formula	space group	system	method	remark	static dielectric constant	measured
MgPbSSe	R3m, no. 160	-	DFT (PBEsol)	doubtful	40.0	-
strontium scandium oxide Sr2Sc2O5	C2/m, no. 12	P = 2.5 GPa	DFT (PBEsol)	-	16.4	-
SrSnO3	C2/m	-	DFT (r2SCAN)	-	11.8	SrSnO3 (perovskite, Pnma): static permittivity = 18 (ceramic, 293 K, at 1 MHz)
ScInCu2Se3S	P1, no. 1	-	DFT (PBEsol)	doubtful	13.1	-
Ca2GeSiN4	I-4	-	DFT (r2SCAN)	-	14.6	-
Na3Ba2CaP2As	Amm2	-	DFT (r2SCAN)	-	19.3	-
Na2PdS2	Immm	-	DFT (PBEsol)	doubtful	14.3	-
ordered Cs1.5Rb0.5LiP	Pm, no. 6	+3% strain along the [100] axis, no transverse cell relaxation	DFT (r2SCAN)	-	14.5	-